Computed values

## cyclopentadienyl (Cp) adlayer on Ru(0001), 1.59 nm² surface supercell
RPBE//rev-vdW-DF2 results
remark: not checked against measurements
adsorbate formation energy averaged over the layer, 0.6 nm⁻², with chemical potentials set by CH4(g) and H2(g): 5.51 eV
adsorbate formation energy averaged over the layer, 1.3 nm⁻², with chemical potentials set by CH4(g) and H2(g): 5.58 eV
adsorbate formation energy averaged over the layer, 1.9 nm⁻², with chemical potentials set by CH4(g) and H2(g): 5.65 eV
adsorbate formation energy averaged over the layer, 2.5 nm⁻², with chemical potentials set by CH4(g) and H2(g): 5.80 eV
adsorbate formation energy averaged over the layer, 3.1 nm⁻², with chemical potentials set by CH4(g) and H2(g): 6.22 eV
adsorbate formation energy averaged over the layer, 4.4 nm⁻², with chemical potentials set by CH4(g) and H2(g): 6.85 eV

## adlayer of atomic Si on Si-terminated hexagonal MoSi2(10-11), 1.07 nm² surface supercell
rev-vdW-DF2 results
remark: not checked against measurements
adsorbate formation energy averaged over the layer, 0.9 nm⁻², with chemical potentials set by SiH4(g) and H2(g): -0.61 eV
adsorbate formation energy averaged over the layer, 3.7 nm⁻², with chemical potentials set by SiH4(g) and H2(g): -0.49 eV
adsorbate formation energy averaged over the layer, 5.6 nm⁻², with chemical potentials set by SiH4(g) and H2(g): -0.35 eV
adsorbate formation energy averaged over the layer, 7.5 nm⁻², with chemical potentials set by SiH4(g) and H2(g): -0.27 eV
adsorbate formation energy averaged over the layer, 9.4 nm⁻², with chemical potentials set by SiH4(g) and H2(g): -0.25 eV
adsorbate formation energy averaged over the layer, 11.2 nm⁻², with chemical potentials set by SiH4(g) and H2(g): -0.23 eV